DFT results

carbon dioxide in #64 | rev-vdW-DF2 | energy relative to the R-3c phase: -2.04 meV/atom
LiAl<sub>2</sub>NbO<sub>6</sub> in #146 | DFT (PBEsol) (remark: doubtful) | conduction-band effective mass: 2.39 m0
ZnInGaSnN<sub>4</sub> in #39, Cm site ordering, fraction of unlike pairs = 100% | PET-OMat-S (machine-learned potential) | E<sub>f</sub>: -0.11 eV per atom
BaCr<sub>2</sub>O<sub>5</sub> in #59, under uniaxial strain of +4.5% in the [001] direction, other dimensions fixed | DFT (PBEsol) | uniaxial stress σ (positive in tension): 2.674 GPa
magnesium metavanadate in #12 | HSE06+BSE | binding energy of the first direct exciton: 1.963 eV | first bright exciton energy E<sub>X</sub>: 2.332 eV | photon energy at which the absorption coefficient reaches 10 μm⁻¹: 3.291 eV
LaLi<sub>3</sub>Al<sub>2</sub> in #191, -0.5% strain applied along the [11-20] axis | r2SCAN meta-GGA | strain energy E<sub>s</sub>: -1.475 meV/atom | uniaxial stress σ (positive in tension): 3.819 GPa
Na<sub>2</sub>BaMnP<sub>2</sub>O<sub>8</sub> in #164 | DFT (PBEsol) | net magnetic moment μ: 0.36 μ_B/atom
NaAgCdSeS in P3m1, +1.5% uniaxial strain along [1-100] | DFT (PBEsol) | V/N: 22.4 A^3/atom
Hf<sub>4</sub>TaSe<sub>8</sub>Te<sub>2</sub> in #156 | PET-OMAD-S (machine-learned potential) (remark: doubtful: it includes the strain energy of another functional's geometry) | E<sub>f</sub>: -1.09 eV per atom
YPt<sub>2</sub>Ge<sub>2</sub> in #129, at 3 gigapascals | DFT (PBEsol) | lowest Γ-point phonon frequency excluding acoustic modes (imaginary reported as negative): 53.37 cm^-1
Ca<sub>2</sub>Co<sub>3</sub>Cd in #166, parallel spin configuration | HISS | net magnetic moment μ: 0.83 μ_B/atom
AlB2-type chromium diboride in #191, +2% equibiaxial strain in (0001) | HSEsol | net magnetic moment μ: 0.76 μ_B/atom
Ti<sub>3</sub>Co<sub>7</sub> in #12, at 10 gigapascals | HSE06 hybrid DFT | electronic DOS in a window of about ±0.2 eV centered on the Fermi energy: 0.367 states/eV per atom
gold(III) chloride in #14, +4.5% shear, axes [001] and [010] | evGW@r²SCAN | calculated minimum direct band gap: 4.018 eV | median optical excitation energy: 9.097 eV
Ag<sub>2</sub>HgSnS<sub>2</sub>Se<sub>2</sub> in #1, P1 site ordering, fraction of unlike pairs = 50% | r2SCAN meta-GGA | electronic DOS in a window of about ±0.4 eV centered on the Fermi energy: 0.144 states/eV per atom | configurational energy (C2 ordering taken as zero): 47.46 meV/atom
NbMo<sub>2</sub>S<sub>3</sub>Se<sub>3</sub> in #156, -0.5% strain applied along the [1-100] axis | r²SCAN+rVV10 | electronic DOS in a window of about ±0.2 eV centered on the Fermi energy: 0.302 states/eV per atom